First-principles data

compound  system  method  HOMO energy level (E_HOMO) [eV]  LUMO energy (may be a diffuse state) [eV]  solvation energy from a continuum solvent model [kJ/mol]  dipole moment relative to the centre of mass [D]
aqueous [Mn(C4H3O6)(H2O)3]⁻  octahedral, sextet, ligand bound by 1 alcohol O and 2 carboxyl O, protonated at alcohol O; ligand, in any protonation state: L-tartrate  ωB97M-V/SMD//B3LYP-D4 with no outer waters  -8.076  0.610  -503.1  25.25
aqueous species [Ru(NH3)4(H2O)2]^4+  octahedral, spin multiplicity 3  ωB97M-V/SMD//B3LYP-D4 with no outer waters  -12.661  -3.787  -3294.8  0.63